compound & symmetry & method & real part of the dielectric function at 633 nm & ε″(633 nm) \\
\hline
AlCuHf2 & Amm2 & r2SCAN & -1.1 & 12 \\
Hf6Si2B & P-62m & r2SCAN & 5.6 & 29 \\
Zn6TiMg5 & Cmmm & r2SCAN & -12 & 30 \\
SnGa3Ca4 & Pmm2 & r2SCAN & 4.5 & 17 \\
Ga2Cu5Pt & Pbam & r2SCAN & -8.9 & 13 \\
Y6Si2Te3Se & C2/m & r2SCAN+rVV10 & 5.1 & 9.6 \\
Ta6Mo5Sn & Immm & r2SCAN & 1.9 & 29 \\
Sc2RuGeSi & C2/m & r2SCAN & 5.5 & 18 \\